{"formula": "orthorhombic yttrium orthoferrite", "xc": "r²SCAN", "formation energy from the elements [eV per atom]": -2.81}
{"formula": "AlB2-type lutetium diboride", "xc": "r2SCAN+D4", "formation energy from the elements [eV per atom]": -0.80}
{"formula": "sodium tungstate", "sg": "Fd-3m, no. 227", "xc": "revPBE", "formation energy from the elements [eV per atom]": -2.08, "expt.": "formation enthalpy = -1547 kJ/mol"}
{"formula": "epsilon-Cu3Sn", "sg": "Cmcm", "xc": "SCAN", "formation energy from the elements [eV per atom]": 0.01, "expt.": "Cu3Sn (orthorhombic Cu3Ti type, Pmmn): formation enthalpy = -0.085 eV/atom"}
{"formula": "antifluorite K2O", "sg": "Fm-3m", "xc": "HSEsol", "formation energy from the elements [eV per atom]": -1.04, "expt.": "formation enthalpy = -361.5 kJ/mol (298 K)"}
{"formula": "Cs₂ZnGe₃Se₈", "sg": "P2₁2₁2₁, no. 19", "xc": "r2SCAN0", "formation energy from the elements [eV per atom]": -0.83}
{"formula": "zircon-type holmium orthovanadate", "xc": "rev-vdW-DF2", "formation energy from the elements [eV per atom]": -3.21}
{"formula": "Ba₅In₄Te₄S₇", "sg": "Imm2, no. 44", "xc": "revTPSS", "formation energy from the elements [eV per atom]": -1.38}
{"formula": "beta-HfB₂O₅", "xc": "revPBE+D3", "formation energy from the elements [eV per atom]": -2.74}
{"formula": "spinel zinc cobaltite", "xc": "B3LYP", "formation energy from the elements [eV per atom]": -1.59}
{"formula": "Ba₈Sn₄S₁₅ (barium tin sulfide)", "sg": "Pca2₁, no. 29", "xc": "B3LYP", "formation energy from the elements [eV per atom]": -1.68}
{"formula": "La₃Si₂ (lanthanum silicide)", "sg": "P4/mbm, no. 127", "xc": "MACE-MPA-0 (a learned potential that was trained on PBE), at its own relaxed structure and not DFT's", "formation energy from the elements [eV per atom]": -0.65}